HfZrO4 (C2/m); PBE; volume: 11.0 Å³ per atom
Ag₂TaNbO₆ (R3̄, No. 148), -1% uniaxial strain along [0001]; PBEsol; mean electron mass: 0.45 electron masses